{"formula": "In2AlGaN4", "sg": "Pm", "xc": "revPBE", "calculated band-gap energy [eV]": 0.78}
{"formula": "BaTiO3", "sg": "Amm2", "case": "uniaxially strained by +1.5% along [001]", "measured": "unstrained BaTiO3 (orthorhombic perovskite, Amm2): static permittivity 800 (213 to 268 K, approximate, below 100 MHz)", "xc": "DFT-PBEsol", "static dielectric constant ε_0": 112.0}
{"formula": "ZrTa2", "sg": "Fd-3m", "xc": "DFT-PBEsol", "density of states within about 0.2 eV of the Fermi energy [states/eV per atom]": 1.923}
{"formula": "NbSnS4", "sg": "P-6m2", "xc": "optB88-vdW", "density of states within about 0.2 eV of the Fermi energy [states/eV per atom]": 0.672}